{"compound": "K2MgCrCl6", "space_group": "I4/mmm", "method": "r2SCAN+U+rVV10", "formation energy per atom [eV/atom]": -1.94}
{"compound": "FeIrF6", "space_group": "R-3, rhombohedral", "method": "r2SCAN+U", "site magnetic moment (max.) [μB]": 4.03, "magnetic polarization J [T]": 0.59, "energetic preference for ferromagnetism over the lowest-lying alternative ordering [meV per magnetic atom]": 1}
{"compound": "LiAg3S2", "space_group": "Pccm, orthorhombic", "method": "r2SCAN+rVV10", "atomic volume [Å3/atom]": 21.3}
{"compound": "BaMgMnBi2", "space_group": "P-3m1, trigonal", "method": "DFT-r2SCAN", "D_calc [g/cc]": 6.33, "E_compound − E_competing phases [meV atom⁻¹]": 28, "atomization energy per atom [eV/atom]": 2.95}